{"compound": "Na2PdC2", "space_group": "P-3m1", "system": "-1.2% uniaxial strain along [0001]", "method": "PBEsol", "ΔE vs. the undeformed cell [meV atom⁻¹]": 3.146, "uniaxial normal stress (compression negative) [GPa]": -4.712}
{"compound": "Al6WO12", "space_group": "R-3", "method": "r2SCAN", "static k value": 20.6}
{"compound": "PdZnSb2", "space_group": "P-3m1", "method": "AM05", "formation energy per atom [eV per atom]": -0.26}
{"compound": "AlBN2", "space_group": "P-4m2", "system": "ε_biax = -0.75% in the (110) plane", "method": "PBEsol", "theoretical lowest direct bandgap [eV]": 2.856}
{"compound": "Pb4CdTe5", "space_group": "I4/m", "method": "PET-OMat-S (machine-learned potential)", "lowest q = 0 optical phonon frequency ν_opt (minus sign if imaginary) [1/cm]": -44.98}
{"compound": "CsMg2Cd2P3", "space_group": "P4mm", "system": "at the lattice parameters of CsMg2Cd2As3", "method": "HSE06", "theoretical band gap [eV]": 1.79}
{"compound": "YSc2InN4", "space_group": "I-4m2", "system": "ε_biax = -0.8% in the (001) plane", "method": "MACE-MPA-0 (machine-learned potential)", "mean atomic volume [Å3/atom]": 12.6}
{"compound": "NbFe4Au", "space_group": "F-43m", "method": "r2SCAN", "remark": "without LO-TO splitting", "highest phonon wavenumber at q = 0 (without LO–TO splitting) [1/cm]": 394}
{"compound": "ordered Hg0.2Cd0.8Se0.2Te0.8", "space_group": "R3m", "system": "ε_biax = +1.5% in the (0001) plane", "method": "r2SCAN", "out-of-plane strain ε⊥ for the (0001) orientation [%]": -1.216}
{"compound": "FeRhAl2", "space_group": "P4/mmm", "method": "PBEsol", "formation energy per atom [eV per atom]": -0.73}
{"compound": "Cd4Zn4S5Se3", "space_group": "P3m1", "method": "PBEsol", "remark": "without LO-TO splitting", "highest phonon wavenumber at q = 0 (without LO–TO splitting) [1/cm]": 331}
{"compound": "TiPtAuZn", "space_group": "I-4m2", "method": "PBEsol", "formation energy per atom [eV per atom]": -0.55}
{"compound": "MgBeSe2", "space_group": "P-4m2", "method": "DD-PBE0", "theoretical band gap [eV]": 3.96}
{"compound": "ordered WNbS0.5Se3.5", "space_group": "P3m1", "method": "TASK", "N(E) within ~0.4 eV of EF [states/eV per atom]": 0.375}
{"compound": "Sr2PtZn", "space_group": "R3m", "method": "r2SCAN", "mean atomic volume [Å3/atom]": 33.2}
{"compound": "K4Na2AsSb", "space_group": "P-6m2", "method": "r²SCAN+rVV10", "CBM effective mass [m_0]": 0.15}
{"compound": "rock-salt CsF", "space_group": "Fm-3m", "system": "ε_biax = +0.75% in the (001) plane", "method": "vdW-DF2", "remark": "doubtful", "reciprocal of the direction-averaged inverse hole effective mass [m_0]": 2.086}
{"compound": "Al2GeS", "space_group": "I-42d", "system": "(110) biaxial strain, ε∥ = -1.5%, ε⊥ = 0", "method": "SevenNet-l3i5 (machine-learned potential)", "lowest q = 0 optical phonon frequency ν_opt (minus sign if imaginary) [1/cm]": 78.39}
{"compound": "ordered In0.8Al0.2Sb0.6P0.4", "space_group": "Cm", "system": "(001) biaxial strain, ε∥ = +1%, ε⊥ = 0", "method": "PET-OMAD-S (machine-learned potential)", "lowest q = 0 optical phonon frequency ν_opt (minus sign if imaginary) [1/cm]": 38.62}
{"compound": "V3Cu", "space_group": "Cmmm", "method": "r2SCAN", "electron-phonon coupling strength λ": 0.616, "conduction-electron mean free path at room temperature [nm]": 3.474}
{"compound": "ordered Sb2S1.5Se0.5Te", "space_group": "R3m", "system": "shear strain of +5.4% between the [11-20] and [1-100] directions", "method": "r²SCAN+D3(BJ)", "mean NN distance [Å]": 2.758, "minimum first-shell distance around Sb [Å]": 2.581, "longest Sb–neighbour distance in the first coordination sphere [Å]": 3.158}
{"compound": "ScZrIr2", "space_group": "Fm-3m", "method": "HSE06", "N(E) within ~0.2 eV of EF [states/eV per atom]": 0.663, "average Fermi velocity [10⁵ m/s]": 5.197}
{"compound": "HfNb2Pt", "space_group": "P42/mmc", "method": "HSE06", "theoretical band gap [eV]": 0.00}
{"compound": "zinc-blende BeSe", "space_group": "F-43m", "system": "ε_biax = -0.5% in the (001) plane", "measured": "unstrained BeSe (zincblende, F-43m): smallest direct gap = 5.5 eV (direct gap at zone centre)", "method": "DSH+SOC", "theoretical lowest direct bandgap [eV]": 5.842}